Calculated properties

crystal & system & theory & remark & result \\
\hline
OH-terminated amorphous SiO$_2$ (4.1 OH nm⁻²) & reaction [C2H3O2]* + MoO2Br2 → Br* + [C2H3O2]MoO2Br at a full inhibitor layer of acetic acid (bound by AcOH + OH* → C2H3O2* + H2O; 3.4 per nm²), A = 1.45 nm² per cell & r2SCAN+rVV10 & an unconfirmed saddle; one patch of a glass that a learned potential made; the slab has a lower form & Bader charge of the reacting Si atom at the transition state 3.30 e; Bader charge of the reacting O atom at the transition state -1.32 e; Bader charge of the reacting Mo atom at the transition state 2.46 e; Bader charge of the reacting Br atom at the transition state -0.54 e \\
a-Si$_3$N$_4$ with an areal density of 4.3 per nm² for NH$_2$ and 4.3 per nm² for NH & reaction Zr(NMe2)4 → ZrC8H24N4* (in which the surface's N-Si bond parts; Zr(NMe2)4 = tetrakis(dimethylamido)zirconium), A = 1.16 nm² per cell & r2SCAN+rVV10 & one patch of a glass that a learned potential made; the slab has a lower form & Bader charge of the reacting Si atom at the transition state 3.08 e \\